Simulation summary

According to DD-r2SCAN, a K dopant on a Ga site (K_Ga) in β-Ga2O3 in C2/m (Ga site with O coordination number 6 and average bond distance 2.00 Å, supercell moment 1 μB for charge -1, 0 μB for charge -2) (remark: one charge is never the lowest (negative U)) has a mass-weighted displacement ΔQ between charge states -1 and -2 of 2.57 amu^½ Å and a largest atomic displacement between the -1 and -2 charge states of 0.19 Å.
According to HSE06, an O vacancy near the amorphous Al2O3/β-Ga2O3(-201) interface (3.3 Å from interface 1 on the β-Ga2O3 side, 3-fold Ga-coordinated site) (remark: one site in one model; this method missed its lab check; includes rebonding) has a mass-weighted displacement ΔQ between charge states +2 and 0 of 14.2 amu^½ Å.
According to r²SCAN, a C dopant on a La site (C_La) in hexagonal La2O3 in P-3m1 (total magnetic moment 1 μB for q = 0 and 0 μB for q = -1, metastable configuration at q = 0) (remark: it has rearranged away from the named sites; one charge is never the lowest (negative U)) has a mass-weighted displacement ΔQ between charge states 0 and -1 of 5.50 amu^½ Å and a largest atomic displacement between the 0 and -1 charge states of 0.88 Å.
At the HISS level, a Mg dopant on a Zr site (Mg_Zr) in m-ZrO2 (overall spin moment 0 μB when the defect charge is 0, 1 μB when it is -1) (remark: one charge is never the lowest (negative U)) shows a mass-weighted displacement ΔQ between charge states 0 and -1 of 5.29 amu^½ Å and a largest atomic displacement between the 0 and -1 charge states of 0.85 Å.